DFT results

DFT-r2SCAN predicts that LaPd3Zn2 (P6/mmm, No. 191) has a La 5d partial density of states at the Fermi level per eV per La atom of 0.72, a La 4f partial density of states at the Fermi level per eV per La atom of 0.13, a Pd 4d partial density of states at the Fermi level per eV per Pd atom of 0.16 and a Zn 3d partial density of states at the Fermi level per eV per Zn atom of 0.010.